La₃N₂Cl₃ (No. 63); r²SCAN+rVV10; net magnetic moment 0.00 μB per atom
CrTe₅ (No. 10); r2SCAN (remark: the magnetic order is undecided); net magnetic moment 0.00 μB per atom
NaGeSbTe3 (P3m1); r2SCAN; net magnetic moment 0.00 μB per atom
RhHf₇(P₂O₇)₈ (No. 1); r²SCAN0 (remark: the magnetic order is undecided); net magnetic moment 0.01 μB per atom
Cu₂MoO₄ (No. 2); r2SCAN; net magnetic moment 0.00 μB per atom
CeHf₃O₈ (No. 1); r2SCAN; net magnetic moment 0.00 μB per atom
Cr₂SnTeO₈ (No. 65); HSE06; net magnetic moment 0.00 μB per atom
HfCo₃B₂ (No. 191); r2SCAN; net magnetic moment 0.00 μB per atom